First-principles data

formula; space group; system; theory; deformation potential constant for holes [eV]
CdZn2Sb3; P2_1/c; temperature: 600, bands: hse06, carriers: holes, doping: 19; strained cells' levels (r2SCAN, without spin-orbit coupling); 1.3
CdTe2; Pbca; temperature: 600, bands: hse06, carriers: holes, doping: 19; strained cells' levels (r2SCAN, without spin-orbit coupling); 2.4
Ba3Th3Cu6Sb8; R3; temperature: 300, bands: hse06, carriers: holes, doping: 19; strained cells' levels (r2SCAN, without spin-orbit coupling); 1.1
Li2BaGeSe4; I-42m; temperature: 300, bands: hse06, carriers: holes, doping: 19; strained cells' levels (r2SCAN, without spin-orbit coupling); 1.1